Calculated properties

α-quartz silicon(IV) oxide, pair made of a zirconium-on-silicon substitution and the oxygen self-interstitial, charge -1, C1 symmetry
functional: r²SCAN
O–Si bond length at the defect: 1.795 Å
total spin magnetic moment: 1 μB